Q: What does r²SCAN+rVV10 give for H-terminated Ge(111) (one H per top Ge atom) with 0.8 H per nm² replaced by Br (1.25 nm² cell) (remark: from a provisional projection)?
A: The back-bond strength as mean ICOHP before modification, Ge–Ge bonds that stay intact at surface Ge bonding to 1 added Br is -5.29 eV and the ICOHP_avg,after of retained Ge–Ge back bonds for surface Ge coordinated by 1 added Br is -5.28 eV.